Relaxed structures from a DFT study of As on Ga's site near the interface of Al2O3 on cation-terminated In0.5Ga0.5As(001)

They can include metastable forms and reference structures, such as a clean host or a free molecule. Learned potentials proposed many of the starting structures, and made any amorphous part.

A periodic cell (Al58As49Ga27H2In28O98, charge -2), relaxed in r2SCAN:
262
Lattice="11.849 0 0 0 11.7451 0 0.4268 0.5867 31.418" pbc="T T T"
In 0.457 0.115 0.056
Ga 9.134 3.13 0.079
O 7.945 10.649 0.097
Ga 2.679 3.365 0.277
In 11.434 6.621 0.285
In 6.175 0.076 0.44
Ga 2.921 9.181 0.865
Ga 8.993 9.303 0.863
As 4.331 4.848 1.511
As 10.256 4.719 1.643
As 7.651 1.852 1.651
As 7.496 7.552 1.708
As 1.664 1.693 1.81
As 1.537 7.504 1.845
As 10.558 10.812 1.9
As 4.439 10.664 1.981
In 5.888 3.34 3.02
In 0.051 3.248 3.127
Ga 9.006 0.395 3.227
Ga 3.057 6.095 3.229
Ga 8.862 6.144 3.152
In 6.005 9.013 3.3
In 0.091 9.155 3.34
Ga 3.011 0.384 3.359
As 7.496 4.735 4.6
As 10.301 7.554 4.623
As 4.449 1.843 4.681
As 10.3 1.877 4.709
As 1.656 4.654 4.683
As 4.323 7.632 4.733
As 7.635 10.581 4.655
As 1.724 10.588 4.785
In 6.032 0.322 6.125
In 11.905 0.344 6.144
Ga 8.915 3.376 6.076
In 0.09 6.173 6.147
Ga 8.962 9.034 6.07
Ga 3.036 3.235 6.166
In 5.97 6.175 6.17
Ga 3.052 9.126 6.251
As 7.557 1.945 7.505
As 10.373 10.447 7.494
As 1.666 1.776 7.647
As 4.38 4.7 7.642
As 10.319 4.722 7.619
As 7.585 7.656 7.622
As 1.655 7.643 7.661
As 4.462 10.599 7.661
As 8.901 0.266 8.883
Ga 3.043 0.297 9.095
In 11.871 3.209 9.129
In 5.993 3.266 9.126
Ga 3.018 6.156 9.085
Ga 8.961 6.183 9.082
In 11.884 9.084 9.138
In 6.029 9.118 9.173
As 4.429 1.74 10.578
As 10.27 1.744 10.612
As 1.653 4.704 10.56
As 7.612 4.735 10.586
As 4.392 7.588 10.567
As 10.317 7.586 10.62
As 1.64 10.586 10.559
As 7.659 10.463 10.705
In 6.073 0.29 12.047
Ga 3.028 3.231 11.991
Ga 2.991 9.062 11.969
In 11.885 0.273 12.073
Ga 9.004 3.29 12.051
In 11.935 6.136 12.104
In 6.029 6.185 12.092
Ga 8.915 8.961 12.146
As 4.382 10.518 13.365
As 1.636 1.825 13.472
As 7.632 1.838 13.509
As 4.41 4.66 13.492
As 10.307 10.476 13.531
As 10.355 4.669 13.609
As 1.658 7.661 13.563
As 7.634 7.531 13.689
Ga 3.052 0.283 14.733
Ga 8.996 0.309 14.899
Ga 3.054 6.132 14.932
In 5.983 9.166 14.904
In 5.959 3.194 15.021
In 11.945 3.223 15.11
Ga 9.01 6.042 15.148
In 11.797 8.993 15.098
As 1.608 10.71 16.219
As 4.482 1.464 16.331
As 7.466 10.783 16.322
As 4.498 7.581 16.387
As 10.378 1.597 16.511
As 1.782 4.717 16.495
As 7.623 4.514 16.582
As 10.371 7.445 16.734
Ga 2.897 9.066 17.415
Ga 8.775 9.15 17.517
Ga 3.082 2.92 17.617
In 6.425 6.469 17.787
In 0.431 0.491 18.025
Ga 8.891 2.839 18.016
O 1.543 7.997 18.169
In 6.1 0.43 18.273
In 0.469 6.192 18.286
O 7.387 8.185 18.399
O 1.638 2.131 18.587
O 7.893 1.5 18.945
O 4.355 3.335 18.945
H 9.689 3.72 19.021
O 2.81 10.036 19.103
O 8.752 10.188 19.159
O 3.41 6.031 19.517
O 4.344 0.707 19.611
Al 1.367 8.981 19.598
O 5.722 10.235 19.702
O 0.768 4.643 19.774
Al 4.618 4.846 19.777
O 6.105 5.842 19.794
Al 7.225 9.314 19.766
O 11.516 9.343 19.847
O 11.691 11.768 19.972
Al 1.184 2.972 20.064
Al 10.218 10.656 20.135
Al 4.054 10.791 20.143
O 11.835 6.984 20.508
Al 4.401 2.254 20.566
Al 8.056 1.478 20.75
O 11.503 2.512 20.814
O 6.31 2.205 20.901
Al 3.141 6.825 20.995
O 2.303 8.329 20.959
O 9.619 0.507 21.133
O 2.632 2.939 21.089
O 7.237 8.221 21.204
Al 0.508 5.528 21.255
O 4.794 4.033 21.37
Al 6.239 6.723 21.357
Al 11.042 8.358 21.353
O 9.634 9.575 21.447
O 8.603 3.108 21.504
Al 11.462 0.858 21.637
O 3.231 10.625 21.814
Al 10.335 3.294 21.933
Al 6.745 3.696 21.903
O 7.383 11.921 21.911
O 2.175 5.672 22.003
O 4.594 6.94 21.991
O 4.34 1.218 22.172
O 11.003 4.915 22.233
O 1.29 0.926 22.384
Al 3.115 4.083 22.429
O 6.965 5.445 22.356
O 9.928 7.403 22.476
Al 8.528 8.565 22.502
O 0.377 9.065 22.535
Al 2.195 9.256 22.478
Al 6.024 1.095 22.588
Al 9.02 11.483 22.802
Al 2.917 12.118 22.811
O 10.902 11.454 23.057
O 11.055 2.317 23.235
O 6.555 2.701 23.354
Al 10.32 6.034 23.484
O 1.646 3.748 23.602
O 2.919 8.101 23.64
O 4.201 4.747 23.695
O 8.576 9.968 23.685
Al 1.088 2.06 23.787
Al 3.844 6.557 23.798
O 7.64 7.685 23.833
Al 11.845 10.23 23.834
O 8.866 1.172 23.931
Al 7.309 5.987 24.041
O 1.827 10.332 24.087
O 8.989 5.171 24.223
O 6.2 0.455 24.355
O 2.838 1.291 24.352
O 11.794 6.356 24.437
Al 7.36 1.771 24.59
Al 1.224 5.103 24.726
O 5.317 6.802 24.732
Al 10.357 1.652 24.871
Al 8.202 8.928 25.102
Al 2.435 8.977 25.104
O 12.135 1.43 25.22
Al 5.081 4.642 25.238
O 6.842 4.776 25.24
O 11.051 9.539 25.241
O 2.67 5.936 25.251
O 6.377 9.53 25.38
O 9.508 7.547 25.552
Al 8.583 4.123 25.684
Al 11.438 7.758 25.709
O 10.28 3.336 25.753
Al 6.102 11.212 25.826
Al 3.732 1.452 25.876
Al 5.423 8.148 25.898
O 4.674 3.011 25.952
O 7.865 2.507 26.056
O 1.278 8.299 26.215
O 3.759 8.749 26.221
O 9.784 12.212 26.231
O 1.073 4.288 26.3
O 4.598 11.781 26.516
O 8.614 9.68 26.698
Al 10.31 10.487 26.704
Al 0.778 1.026 26.832
O 4.574 5.343 26.901
Al 2.658 5.091 27.022
O 2.431 1.474 27.112
Al 11.452 3.646 27.074
Al 9.413 6.633 27.056
O 11.177 6.552 27.054
O 6.609 7.453 27.066
O 12.128 11.154 27.059
O 8.781 5.012 27.228
O 6.975 12.031 27.172
Al 8.5 1.233 27.328
Al 2.626 8.078 27.603
Al 4.904 3.639 27.727
O 11.58 2.047 27.843
O 1.943 6.433 27.984
Al 7.644 8.812 28.037
Al 5.647 6.31 28.125
O 3.15 3.79 28.195
O 10.841 9.433 28.209
Al 5.448 12.067 28.342
O 4.95 2.061 28.448
O 6.33 4.576 28.44
O 4.191 7.537 28.397
O 6.059 9.691 28.422
O 8.884 2.609 28.494
Al 12.134 6.185 28.463
O 8.889 7.447 28.46
Al 12.227 10.402 28.625
Al 8.081 4.165 28.681
O 11.775 4.47 28.671
O 1.977 9.507 28.687
Al 3.117 1.934 28.752
O 9.274 11.996 28.762
O 3.744 11.874 29.127
Al 10.56 1.409 29.197
Al 5.21 8.54 29.431
Al 10.005 8.461 29.467
O 8.44 9.48 29.52
O 6.218 7.099 29.717
O 11.449 7.175 29.681
O 11.757 11.762 29.707
Al 3.042 10.458 29.761
Al 8.114 11.148 29.773
O 6.556 12.01 29.806
O 1.745 2.109 29.887
Al 0.667 3.514 30.011
O 8.444 4.696 30.344
O 10.927 2.644 30.553
O 4.189 9.36 30.581
H 4.121 3.267 30.713
O 1.502 4.655 31.033
O 10.473 8.829 31.177
O 2.149 10.783 31.235
In 7.022 6.163 31.412

A periodic cell (Al58As49Ga27H2In28O98, charge -2), relaxed in r2SCAN:
262
Lattice="11.849 0 0 0 11.7451 0 0.4268 0.5867 31.418" pbc="T T T"
In 6.527 5.644 0.025
In 0.499 0.091 0.112
Ga 9.086 3.113 0.069
O 7.924 10.621 0.127
Ga 2.688 3.311 0.256
In 11.432 6.61 0.28
In 6.158 0.066 0.462
Ga 2.937 9.155 0.87
Ga 8.995 9.281 0.862
As 4.393 4.745 1.51
As 10.278 4.667 1.605
As 7.661 1.818 1.66
As 7.535 7.488 1.723
As 1.708 1.678 1.84
As 1.568 7.458 1.824
As 10.575 10.769 1.903
As 4.441 10.632 1.993
In 0.048 3.202 3.15
In 5.919 3.268 3.094
Ga 9.042 0.365 3.239
Ga 8.896 6.032 3.159
Ga 3.112 6.071 3.207
In 6.013 8.979 3.293
In 0.119 9.105 3.342
Ga 3.039 0.345 3.409
As 1.698 4.626 4.644
As 7.532 4.659 4.643
As 10.333 7.468 4.57
As 7.637 10.554 4.615
As 4.485 1.787 4.739
As 10.296 1.854 4.734
As 4.351 7.595 4.724
As 1.717 10.557 4.8
Ga 8.981 8.961 5.971
In 0.122 6.133 6.147
In 11.856 0.273 6.178
In 6.173 0.374 6.212
Ga 3.039 3.198 6.179
Ga 8.822 3.219 6.202
In 5.983 6.12 6.168
Ga 3.065 9.09 6.246
As 10.34 10.303 7.427
As 1.645 1.737 7.649
As 4.417 4.643 7.646
As 10.323 4.685 7.597
As 7.618 7.616 7.578
As 4.483 10.604 7.606
As 1.714 7.585 7.662
As 7.829 1.647 7.769
In 6.119 3.161 8.99
Ga 3.073 0.28 9.087
In 11.891 3.231 9.132
Ga 3.096 6.135 9.091
Ga 8.996 6.165 9.075
In 6.058 9.116 9.07
In 11.897 9.07 9.072
As 9.569 11.539 9.595
As 4.45 1.783 10.522
As 7.585 4.75 10.549
As 1.651 10.572 10.518
As 1.698 4.712 10.558
As 4.449 7.629 10.556
As 10.347 7.59 10.592
As 7.65 10.449 10.693
As 10.343 1.973 10.812
Ga 3.021 9.089 11.939
In 11.86 0.253 12.008
In 6.089 0.368 11.998
Ga 3.043 3.219 11.985
Ga 8.977 3.446 12.114
In 11.962 6.15 12.079
In 6.031 6.185 12.071
Ga 8.949 8.957 12.117
As 4.435 10.542 13.334
As 1.668 1.782 13.455
As 7.656 1.868 13.5
As 4.417 4.667 13.483
As 1.689 7.678 13.54
As 10.307 10.482 13.51
As 10.383 4.747 13.657
As 7.648 7.534 13.675
Ga 3.106 0.293 14.727
Ga 9.002 0.314 14.882
Ga 3.061 6.14 14.918
In 5.991 9.16 14.886
In 5.978 3.215 15.009
In 11.968 3.201 15.066
In 11.819 9.012 15.061
Ga 9.031 6.1 15.175
As 1.634 10.721 16.2
As 4.506 1.492 16.338
As 7.464 10.79 16.308
As 4.5 7.589 16.381
As 10.382 1.603 16.495
As 1.777 4.721 16.477
As 7.644 4.538 16.578
As 10.397 7.496 16.74
Ga 2.901 9.072 17.409
Ga 8.763 9.156 17.509
Ga 3.078 2.933 17.615
In 6.419 6.472 17.786
In 0.439 0.5 17.999
Ga 8.895 2.839 18.008
O 1.546 8.006 18.17
In 6.095 0.424 18.261
In 0.49 6.197 18.279
O 7.388 8.187 18.4
O 1.636 2.14 18.587
O 7.875 1.509 18.935
O 4.347 3.346 18.948
H 9.682 3.697 19.039
O 2.813 10.044 19.1
O 8.749 10.195 19.148
O 3.392 6.035 19.517
O 4.347 0.715 19.611
Al 1.368 8.996 19.593
O 5.724 10.247 19.698
O 0.749 4.646 19.769
Al 4.606 4.856 19.78
O 6.092 5.852 19.797
Al 7.224 9.318 19.763
O 11.518 9.355 19.847
O 11.682 11.78 19.947
Al 1.176 2.977 20.063
Al 10.213 10.661 20.124
Al 4.053 10.801 20.143
O 11.822 6.986 20.495
Al 4.396 2.264 20.565
Al 8.045 1.49 20.742
O 11.5 2.518 20.83
O 6.302 2.22 20.899
Al 3.126 6.83 20.996
O 2.295 8.338 20.957
O 9.611 0.514 21.12
O 2.623 2.946 21.089
O 7.226 8.228 21.204
Al 0.489 5.533 21.25
Al 11.036 8.362 21.346
O 4.782 4.043 21.374
Al 6.227 6.731 21.359
O 9.625 9.575 21.433
O 8.595 3.113 21.507
Al 11.461 0.853 21.615
O 3.221 10.637 21.811
Al 10.326 3.298 21.945
Al 6.736 3.707 21.906
O 7.377 11.937 21.912
O 2.157 5.677 22
O 4.579 6.944 21.989
O 4.332 1.227 22.175
O 10.986 4.924 22.234
O 1.279 0.937 22.386
Al 3.101 4.091 22.429
O 6.954 5.456 22.363
O 9.921 7.41 22.474
Al 8.522 8.572 22.497
O 0.369 9.066 22.533
Al 2.187 9.265 22.475
Al 6.016 1.104 22.593
Al 9.018 11.495 22.793
Al 2.906 12.13 22.813
O 10.902 11.458 23.03
O 11.04 2.345 23.264
O 6.549 2.709 23.354
Al 10.3 6.041 23.488
O 1.634 3.755 23.604
O 2.911 8.111 23.637
O 4.186 4.755 23.699
O 8.577 9.979 23.675
Al 1.062 2.071 23.788
Al 3.832 6.565 23.801
O 7.636 7.699 23.836
Al 11.836 10.237 23.823
O 8.871 1.168 23.938
Al 7.284 6.004 24.052
O 1.816 10.339 24.084
O 8.972 5.189 24.245
O 6.2 0.465 24.362
O 2.824 1.293 24.359
O 11.774 6.367 24.44
Al 7.365 1.777 24.582
Al 1.204 5.112 24.723
O 5.315 6.824 24.718
Al 10.336 1.682 24.901
Al 8.199 8.947 25.097
Al 2.423 8.983 25.102
O 12.118 1.448 25.231
Al 5.064 4.632 25.238
O 6.818 4.789 25.249
O 2.647 5.95 25.243
O 11.043 9.559 25.236
O 6.377 9.551 25.382
O 9.498 7.572 25.56
Al 8.556 4.145 25.714
Al 11.422 7.77 25.711
O 10.261 3.361 25.795
Al 6.111 11.232 25.844
Al 3.723 1.453 25.881
Al 5.421 8.166 25.885
O 7.859 2.52 26.041
O 4.655 3.015 25.961
O 1.265 8.313 26.218
O 3.751 8.75 26.217
O 9.772 0.5 26.27
O 1.06 4.296 26.302
O 4.601 11.794 26.528
O 8.609 9.708 26.69
Al 10.304 10.509 26.696
Al 0.774 1.036 26.832
O 4.544 5.355 26.885
Al 2.641 5.098 27.013
O 2.425 1.478 27.121
Al 11.449 3.651 27.097
O 11.159 6.554 27.053
Al 9.395 6.652 27.061
O 6.589 7.471 27.069
O 12.127 11.164 27.058
O 6.979 12.05 27.198
O 8.721 5.054 27.253
Al 8.481 1.296 27.374
Al 2.624 8.082 27.598
Al 4.873 3.656 27.735
O 11.574 2.046 27.863
O 1.935 6.441 27.977
Al 7.641 8.846 28.031
Al 5.61 6.335 28.119
O 3.123 3.8 28.198
O 10.84 9.441 28.195
O 4.182 7.546 28.406
O 6.054 9.708 28.414
Al 5.449 12.089 28.357
O 4.937 2.079 28.457
O 8.704 2.677 28.52
O 6.255 4.626 28.475
Al 12.126 6.193 28.456
O 8.875 7.474 28.464
Al 0.4 10.379 28.605
Al 7.994 4.237 28.723
O 11.772 4.479 28.688
O 1.994 9.506 28.684
Al 3.106 1.939 28.763
O 9.29 12.07 28.822
O 3.739 11.886 29.139
Al 10.676 1.328 29.253
Al 5.211 8.562 29.424
Al 10.004 8.479 29.459
O 8.453 9.524 29.499
O 6.215 7.123 29.725
O 11.45 7.187 29.672
O 11.819 11.716 29.727
Al 3.047 10.463 29.77
Al 8.122 11.184 29.796
O 6.551 12.016 29.825
O 1.728 2.104 29.899
Al 0.659 3.516 30.029
O 8.326 4.763 30.423
O 10.913 2.638 30.543
O 4.202 9.369 30.58
H 4.125 3.224 30.682
O 1.521 4.64 31.046
O 10.471 8.822 31.168
O 2.161 10.759 31.251

A periodic cell (Al58As49Ga27H2In28O98, charge -2), relaxed in r2SCAN:
262
Lattice="11.849 0 0 0 11.7451 0 0.4268 0.5867 31.418" pbc="T T T"
In 6.531 5.66 0.028
In 0.495 0.102 0.109
Ga 9.094 3.139 0.077
O 7.937 10.647 0.119
Ga 2.696 3.328 0.247
In 11.441 6.629 0.275
In 6.158 0.074 0.461
Ga 2.946 9.175 0.875
Ga 9.008 9.309 0.853
As 4.397 4.76 1.509
As 10.275 4.706 1.616
As 7.663 1.83 1.654
As 7.535 7.532 1.706
As 1.715 1.691 1.826
As 1.574 7.476 1.824
As 10.582 10.787 1.914
As 4.451 10.646 2.011
In 0.059 3.222 3.125
In 5.926 3.275 3.084
Ga 9.036 0.388 3.24
Ga 3.121 6.094 3.207
Ga 8.903 6.117 3.16
In 6.037 9.002 3.32
Ga 3.027 0.363 3.409
In 0.128 9.116 3.351
As 1.702 4.639 4.628
As 7.525 4.721 4.596
As 10.325 7.537 4.624
As 7.688 10.552 4.648
As 4.481 1.8 4.732
As 10.345 1.843 4.712
As 4.361 7.611 4.731
As 1.718 10.569 4.812
Ga 8.931 3.335 6.055
In 0.126 6.146 6.126
Ga 9.098 9.078 6.133
In 11.805 0.192 6.229
In 6.118 0.301 6.172
Ga 3.03 3.211 6.171
In 5.991 6.14 6.182
Ga 3.072 9.107 6.255
As 7.601 1.968 7.526
As 1.643 1.712 7.6
As 4.334 4.72 7.632
As 10.331 4.699 7.591
As 7.629 7.621 7.588
As 1.646 7.644 7.652
As 4.492 10.578 7.667
As 10.117 10.617 7.704
In 11.803 9.144 9.002
Ga 3.039 0.287 9.09
In 11.86 3.154 9.073
In 5.982 3.272 9.06
Ga 2.976 6.147 9.1
Ga 8.978 6.157 9.084
In 6.04 9.027 9.137
As 8.391 0.631 9.638
As 4.418 1.757 10.533
As 1.632 4.638 10.548
As 1.63 10.536 10.507
As 7.615 4.706 10.569
As 10.405 7.531 10.58
As 4.376 7.563 10.569
As 10.29 1.805 10.724
As 7.606 10.163 10.86
In 6.3 0.436 11.817
Ga 3.022 3.198 11.973
Ga 3.035 9.101 11.97
Ga 9.017 3.351 12.12
In 11.995 6.122 12.092
In 6.036 6.16 12.07
In 11.908 11.949 12.064
Ga 9.017 8.783 12.171
As 4.475 10.636 13.236
As 1.636 1.796 13.47
As 7.676 1.855 13.541
As 4.405 4.639 13.475
As 1.698 7.666 13.548
As 10.303 10.43 13.519
As 10.394 4.717 13.649
As 7.642 7.472 13.721
Ga 3.081 11.985 14.69
In 5.968 9.196 14.798
Ga 9.007 0.281 14.895
Ga 3.073 6.13 14.918
In 5.953 3.18 15.01
In 11.953 3.202 15.106
In 11.824 8.978 15.079
Ga 9.009 6.02 15.194
As 1.625 10.702 16.204
As 4.474 1.454 16.322
As 4.52 7.602 16.344
As 7.459 10.753 16.296
As 10.382 1.572 16.509
As 1.792 4.712 16.484
As 7.613 4.49 16.598
As 10.389 7.447 16.736
Ga 2.913 9.06 17.398
Ga 8.764 9.125 17.503
Ga 3.083 2.914 17.617
In 6.412 6.468 17.774
In 0.448 0.485 18.01
Ga 8.882 2.809 18.007
In 6.089 0.401 18.242
O 1.556 7.998 18.164
In 0.5 6.191 18.279
O 7.392 8.169 18.406
O 1.641 2.129 18.593
O 7.859 1.482 18.934
O 4.352 3.338 18.946
H 9.674 3.661 19.039
O 2.825 10.035 19.092
O 8.758 10.181 19.135
O 3.392 6.029 19.513
O 4.356 0.71 19.607
Al 1.376 8.993 19.583
O 5.733 10.245 19.687
O 0.749 4.639 19.767
Al 4.607 4.851 19.775
O 6.09 5.851 19.791
Al 7.232 9.311 19.758
O 11.524 9.346 19.836
O 11.69 11.769 19.96
Al 1.178 2.971 20.065
Al 10.217 10.653 20.119
Al 4.06 10.796 20.138
O 11.825 6.98 20.491
Al 4.402 2.259 20.563
Al 8.04 1.483 20.74
O 11.501 2.513 20.83
O 6.303 2.218 20.903
Al 3.127 6.827 20.991
O 2.295 8.335 20.952
O 9.608 0.509 21.116
O 2.626 2.944 21.089
Al 0.492 5.527 21.248
O 7.228 8.228 21.203
Al 11.041 8.358 21.34
O 4.785 4.042 21.371
Al 6.228 6.73 21.352
O 9.63 9.567 21.425
O 8.595 3.109 21.504
Al 11.462 0.848 21.615
O 3.224 10.636 21.806
Al 10.326 3.294 21.941
Al 6.738 3.706 21.903
O 7.376 11.936 21.918
O 2.159 5.675 21.997
O 4.581 6.945 21.985
O 4.333 1.224 22.174
O 10.989 4.92 22.231
O 1.28 0.936 22.388
Al 3.105 4.091 22.428
O 6.958 5.457 22.358
O 9.925 7.407 22.473
Al 8.527 8.571 22.494
O 0.371 9.067 22.528
Al 2.188 9.264 22.469
Al 6.016 1.107 22.595
Al 9.017 11.501 22.795
Al 2.907 12.127 22.813
O 10.9 11.46 23.03
O 11.041 2.348 23.265
O 6.55 2.714 23.355
Al 10.306 6.039 23.484
O 1.639 3.756 23.604
O 2.911 8.113 23.634
O 4.19 4.759 23.696
O 8.581 9.979 23.67
Al 1.064 2.073 23.787
Al 3.835 6.569 23.795
O 7.638 7.702 23.834
Al 11.838 10.239 23.819
O 8.871 1.174 23.94
Al 7.293 6.005 24.046
O 1.819 10.342 24.078
O 8.976 5.191 24.242
O 6.201 0.471 24.366
O 2.828 1.294 24.358
O 11.778 6.368 24.438
Al 7.366 1.784 24.585
Al 1.209 5.114 24.722
O 5.313 6.828 24.718
Al 10.339 1.688 24.901
Al 2.426 8.987 25.098
Al 8.202 8.951 25.094
O 12.121 1.454 25.232
Al 5.066 4.645 25.238
O 6.822 4.798 25.248
O 2.652 5.953 25.242
O 11.046 9.564 25.235
O 6.379 9.556 25.38
O 9.5 7.578 25.559
Al 8.559 4.152 25.715
Al 11.425 7.775 25.707
O 10.263 3.367 25.795
Al 6.113 11.237 25.846
Al 3.726 1.461 25.881
Al 5.422 8.171 25.884
O 7.86 2.528 26.044
O 4.657 3.025 25.96
O 1.267 8.319 26.215
O 3.752 8.758 26.216
O 9.774 0.507 26.269
O 1.062 4.303 26.303
O 4.603 11.802 26.53
O 8.611 9.715 26.687
Al 10.307 10.517 26.694
Al 0.775 1.045 26.834
O 4.548 5.365 26.888
Al 2.643 5.107 27.013
O 2.427 1.487 27.119
Al 11.451 3.661 27.096
O 11.162 6.562 27.052
Al 9.397 6.661 27.061
O 6.59 7.48 27.071
O 12.13 11.173 27.059
O 6.981 12.058 27.199
O 8.726 5.062 27.254
Al 8.484 1.303 27.372
Al 2.625 8.093 27.598
Al 4.876 3.665 27.735
O 11.576 2.057 27.864
O 1.938 6.451 27.976
Al 7.642 8.855 28.029
Al 5.612 6.344 28.122
O 3.126 3.81 28.198
O 10.841 9.453 28.195
O 4.183 7.558 28.409
O 6.055 9.718 28.413
Al 5.448 12.096 28.355
O 4.939 2.087 28.457
O 8.723 2.686 28.522
O 6.261 4.633 28.476
Al 12.128 6.203 28.455
O 8.877 7.484 28.463
Al 0.397 10.393 28.609
Al 8.001 4.245 28.725
O 11.775 4.489 28.687
O 1.992 9.517 28.687
Al 3.108 1.949 28.762
O 9.289 12.078 28.817
O 3.738 11.896 29.139
Al 10.664 1.351 29.252
Al 5.212 8.573 29.424
Al 10.005 8.49 29.458
O 8.452 9.533 29.5
O 6.215 7.132 29.728
O 11.45 7.197 29.67
O 11.812 11.733 29.728
Al 3.048 10.474 29.772
Al 8.121 11.194 29.791
O 6.548 12.024 29.824
O 1.731 2.116 29.899
Al 0.662 3.528 30.028
O 8.329 4.776 30.425
O 10.914 2.657 30.548
O 4.206 9.382 30.583
H 4.134 3.247 30.672
O 1.525 4.654 31.044
O 10.482 8.844 31.163
O 2.167 10.775 31.255
